Calculations on UNi4In (space group F-43m, No. 216) with r²SCAN yield a D_calc of 11.36 g/cm3, a signed distance to the hull of all other phases (positive above) of 1 meV/atom and a cohesive energy of 4.65 eV per atom.
Calculations on KHF2 (space group Pa-3) with r²SCAN+rVV10 yield a D_calc of 2.13 g/cm3, a signed distance to the hull of all other phases (positive above) of 28 meV/atom and a cohesive energy of 3.69 eV per atom. As measured, KHF2 (tetragonal, I4/mcm) has a density of 2.37 g/cm³ (298 K).